crystal, space group, system, theory, remark, result
indium(III) nitride (InN), -, H on the N site (HN), r²SCAN, -, Bader charge of the H atom (defect charge +2) -0.55 e
amorphous In-Ga-Zn oxide (In:Ga:Zn = 3:1:1), -, "In atom (bonded to 5 O; to 6 O without the defect; 2.37 Å from the defect) at an O vacancy (charge +2; the missing O was bonded to 4 In; nearest metals In at 2.3 Å, In at 2.4 Å, In at 2.5 Å, In at 2.6 Å and In at 3.6 Å)", r²SCAN, "such values missed their lab check, which had only other elements; a learned potential made the glass", quadrupole coupling C_Q of ¹¹⁵In -337 MHz; field-gradient asymmetry η 0.78
"slab model of the orthorhombic Pca21 Hf0.5Zr0.5O2 (101) surface (free-standing, 4 cation layers)", -, "[001] polar axis, Hf and Zr on alternating atomic planes, pristine surfaces", r2SCAN+rVV10, not checked against measurements; the k-mesh can miss a band edge, ionisation energy (polarization's positive face) 5.35 eV; ionisation energy (polarization's negative face) 6.29 eV; electron affinity (polarization's positive face) 1.88 eV; electron affinity (polarization's negative face) 2.83 eV; theoretical band gap (counting any surface states) 3.46 eV
an isolated pair of neutral Ne and Mg atoms, -, "lowest electronic state found, the interaction energy over the bare nuclei's repulsion", scalar-relativistic r2SCAN, not checked against measurements, screening function (0.35 Å apart) 0.170; screening function (0.4 Å apart) 0.138; screening function (0.45 Å apart) 0.113; screening function (0.5 Å apart) 0.0940; screening function (0.6 Å apart) 0.0696; screening function (0.7 Å apart) 0.0560
monoclinic HfO2, P21/c, "interstitial C, charge +3, spin 1/2, about C1 symmetry, nucleus: O with 4 Hf at 2.10 to 2.29 Å, 2.44 Å from the atom with the most spin", HSE, this charge is never the stable one, isotropic ¹⁷O hyperfine coupling a -22.5 MHz; axial ¹⁷O hyperfine coupling b (A∥ = a + 2b) -6.68 MHz; quadrupole coupling eQVzz/h of ¹⁷O -1.26 MHz; field-gradient asymmetry η 0.73; net spin on the atom (in its Voronoi cell) 0.044 electrons; net s spin on the atom (in its PAW sphere) 0.003 electrons
bare Cu(111), -, "reaction Hthd → thd* + H* (by O-H scission; Hthd = 2,2,6,6-tetramethyl-3,5-heptanedione (enol)), 1.48 nm² cell", optB88-vdW//r2SCAN+rVV10, r2SCAN+rVV10 missed its lab check on barriers, activation barrier (from the adsorbed state) 1.18 eV; transition-state energy (relative to the separated reactants) 0.24 eV
Rh vacancy in the (311) surface of fcc Rh, -, "supercell enlarged to 165 sites, unreconstructed", GGA-PBEsol, the same calculation in r2SCAN missed its lab check on pure metals' adatoms, migration barrier (along [0-11]) 1.19 eV; migration barrier (across [0-11]) 1.63 eV
"aqueous conversion of [FeCl3(OH)]⁻ (tetrahedral, sextet) to [FeCl3(OH)(H2O)]⁻ (trigonal bipyramidal, sextet)", -, water gained or lost referenced to the liquid, LC-ωPBE-D3(BJ)/SMD//B3LYP-D4 with no outer waters, not checked against measurements, standard Gibbs energy change at 25 °C 25.3 kJ/mol
solid In(acac)3, -, "molecular crystal, space group P21/c, 4 formula units per primitive cell, hypothetical packing copied from the Cr analogue", rev-vdW-DF2, this method missed its lab check on differences between like compounds, change in zero-point energy on sublimation -5.1 kJ/mol
supported Pd_4 cluster on bare TiN(100), -, minimum-energy surface-parallel geometry, r2SCAN+rVV10, -, shortest Pd-Pd distance within the cluster 2.68 Å; shortest distance to a surface N atom 2.11 Å; net Bader charge on the cluster -1.05 e; net Hirshfeld spin moment on the cluster 0.0 μB; adhesion energy against the free cluster frozen in this shape (positive if bound) 7.53 eV
free-standing (001) slab of monoclinic (P21/c) ZrO2 with 6 cation layers, -, bare 1×2 slab, r2SCAN+rVV10, not checked against measurements, "mean cation Bader charge in cation layer 1 (counted from the surface, mean of both faces) 2.60 e; mean cation Bader charge in cation layer 2 (counted from the surface, mean of both faces) 2.67 e; mean cation Bader charge in cation layer 3 (counted from the surface, mean of both faces) 2.67 e"
gaseous SeH(OEt)⁻, -, "doublet, anion of: ethoxohydridoselenium", ωB97X-D3(BJ), -, Se-H distance (center to ligand) 1.462 Å; Se-O distance 2.435 Å; H-Se-O angle 81 degrees
θ-aluminium oxide, -, "aluminum–oxygen divacancy (VAl–VO), ground-state configuration in each charge state", r²SCAN, the supercell may bias an open shell's anisotropy; not checked against measurements, "slope of the formation energy with tensile biaxial strain in the (001) plane (charge +1, Fermi level at the valence band top) 96 meV/%; slope of the formation energy with tensile strain under uniaxial stress along [100] (charge +1, Fermi level at the valence band top) 13 meV/%"
nitrogen incorporated in place of oxygen in an amorphous Ga-Zn-O network (Ga-to-Zn ratio of 1 to 5), -, "charge +1, as N bonded to an O, with O bonded to Ga at 1.98 Å, Zn at 2.15 Å, and N bonded to Ga at 1.87 Å, Zn at 1.98 Å, Zn at 2.10 Å", r²SCAN, a learned potential made the glass, "O-N bond length 1.505 Å; highest harmonic wavenumber of the defect's atoms, with the host held 797 cm-1; Bader charge of that O -0.87 e; Bader charge of that N -0.88 e"
gaseous In(dmae), -, name: (2-dimethylaminoethoxo)indium, ωB97M-V//ωB97X-D3(BJ), -, In 5s share of the orbital emptied by vertical ionization 39 %; O 2p share of the orbital emptied by vertical ionization 25 %; In 5p share of the orbital emptied by vertical ionization 16 %; N 2p share of the orbital emptied by vertical ionization 6 %; C 2p share of the orbital emptied by vertical ionization 5 %; root-mean-square radius of the orbital emptied by vertical ionization 2.1 Å
1T-HfS2, P-3m1, interstitial Ta, G0W0 from r2SCAN + r2SCAN+rVV10 relaxation energies, "a lower state may be missing; spin-orbit coupling matters here, and is left out; less sure for a partly filled d or f shell; not converged with the cell's size; not checked against measurements", transition level above valence band (+3/+2) 1.24 eV
single Zr atom on suspended single-layer 1H-MoS2 with one V_S in the top face, -, at the transition state for crossing the sheet, r2SCAN+rVV10, -, height above the sheet's mid-plane -2.02 Å; Bader charge of Zr 1.66 e; Hirshfeld moment of Zr 0.01 μB; net spin moment 0 μB; shortest Zr-S distance 2.33 Å; shortest Zr-Mo distance 2.65 Å
cassiterite (stannic oxide), -, "vacancy-assisted diffusion of substitutional W on Sn sites, path: the lowest for long-range travel along one line, charge -2", HSE, not checked against measurements, migration barrier 4.06 eV; migration volume (positive if pressure raises the barrier) 3.5 Å³; slope of the migration barrier with tensile biaxial strain in the (001) plane -109 meV/%; slope of the migration barrier with tensile strain under uniaxial stress along [100] (minimum over orientations) -86 meV/%; slope of the migration barrier with tensile strain under uniaxial stress along [100] (maximum over orientations) 41 meV/%
gas-phase reaction TiCl3(NEtMe) → TiCl3 + NEtMe, -, -, PBE0-D3(BJ), not checked against measurements, bond dissociation enthalpy at 298 K 290.3 kJ/mol; reaction entropy at 298 K and 1 bar 184 J/(mol K)
the gas-phase reaction Rh(C2H4)2Cp → Rh(C2H4)2 + Cp, -, -, ωB97M(2)//PBE0-D3(BJ), not checked against measurements; far from the other functionals, reaction enthalpy at 298 K 386.3 kJ/mol
a-Si3N4 with an areal density of 4.3 per nm² for NH2 and 4.3 per nm² for NH, -, "reaction [C6H4N3]* + Ru(EtCp)2 → EtCp* + [C6H4N3]Ru(EtCp) (Ru(EtCp)2 = bis(ethylcyclopentadienyl)ruthenium) at a full inhibitor layer of benzotriazole (bound by benzotriazole + NH2* → C6H4N3* + NH3; 3.4 per nm²), less one molecule per cell,, in-plane cell area 1.16 nm², pressure of the gas 10 Pa", transition-state theory on optB88-vdW//r2SCAN+rVV10, "not checked against measurements; from a constrained structure, not a true saddle; its edge-sharing tetrahedra may be unusually reactive; one patch of a glass that a learned potential made; the final products' energy is unknown; the slab has a lower form; with estimated vibrations", "log10 of the net rate per site in s⁻¹, ignoring competing reactions (150 °C) -50.2; log10 of the net rate per site in s⁻¹, ignoring competing reactions (250 °C) -40.1; log10 of the net rate per site in s⁻¹, ignoring competing reactions (350 °C) -33.8"
"initially unpassivated, dimerized germanium (100) in the buckled p(2×2) structure, after adsorbing 6.3 chlorine atoms per nm²", -, lateral cell area of 1.28 nm², r2SCAN+rVV10, -, mean Bader charge before the modification (surface Ge bonded to 1 Cl of the added atoms) 0.07 e; mean Bader charge after the modification (surface Ge bonded to 1 Cl of the added atoms) 0.52 e; mean length of the intact back bonds to Ge before the modification (surface Ge bonded to 1 Cl of the added atoms) 2.500 Å; mean length of the intact back bonds to Ge after the modification (surface Ge bonded to 1 Cl of the added atoms) 2.472 Å
interstitial H in amorphous In-Zn oxide (In:Zn = 2:1), -, 168-atom sample no. 3, HISS, "a learned potential made the glass; the activation energy is too high, to judge by measurements", long-range migration barrier from the deepest site (charge +1) 1.90 eV
the aqueous reaction H2O + H9N3O2Si3 (SMILES O[Si]1(O)N[SiH2]N[SiH2]N1) → Si(OH)3(NHSiH2NHSiH2NH2), -, "undissociated molecules at 1 mol/L in pure water, no explicit solvent", ωB97M-V/C-PCM//B3LYP-D4, checked against only a few measurements, Gibbs energy of reaction at 25 °C -32.7 kJ/mol